First-principles data

Compound & System & Method & Remark & Result \\
\hline
amorphous InGaZnO4 with a surface OH density of 6.9 nm⁻² & reaction O-H* + SiHCl3 → O-SiHCl2* + HCl (first ligand exchange), computational cell spanning 1.16 nm^2 & HSE06-D3(BJ)//r2SCAN+rVV10 & one patch of a glass that a learned potential made & vacuum-referenced LUMO level of the slab after the step and desorption of any gaseous product -3.82 eV \\
aminated monoclinic HfO2(001), with 3.8 bridging NH2 and 3.8 bridging OH per nm² & C atom (in C2H3O2; bonded to 2 O and C) of reacted acetic acid (split into C2H3O2 (on Hf) and H (on N)), coverage 0.95 per nm² & HSE06 ΔSCF on r2SCAN+rVV10 geometries & not checked against measurements; the surface is metastable, as it has a lower form; other products may be lower; less sure, as electrons probably drifted into a level that the hole pulls down & C 1s binding energy minus that of C bonded to 2 O and C in gaseous AcOH -2.05 eV \\
RP-phase Sr5Ti4O13 & (001) film clamped to the lattice of SrRuO3, space group Cc, the ideal Ruddlesden-Popper cell's axes a ≤ b & GGA-PBEsol & not checked against measurements; functionals disagree on whether it's polar; its symmetry isn't settled & mean Ti polar displacement ⟨u_a⟩ 0.033 Å; polar displacement parallel to b averaged over titanium sites 0.033 Å; mean Ti polar displacement ⟨u_c⟩ 0.000 Å \\
RuCp2 adsorbed on dried amorphous SiO2, with strained, exposed Si and 1.4 free OH per nm² & coverage 0.69 per nm², intact & r2SCAN+rVV10 & one small patch, and a learned potential made the glass; the surface is metastable, as it has a lower form & adsorption-induced deformation energy of the surface 0.04 eV; distortion energy of the adsorbate, E_dist,ads 0.02 eV; E_int between the deformed adsorbate and surface -0.87 eV; non-local dispersion part of the adsorption energy -0.47 eV \\